DFT results

Within hybrid DFT (HSE06), an As vacancy near the Al2O3/In0.5Ga0.5As(001) interface with As termination (at a depth of 1.1 Å in In0.5Ga0.5As, measured from interface 1 between its upper As-terminated (001) face and Al2O3) (remark: one site in one model; shallow levels aren't counted) is found to have a stable charge with the Fermi level at the VBM of In0.5Ga0.5As of 3 e and a stable charge with the Fermi level at the CBM of In0.5Ga0.5As of 1 e.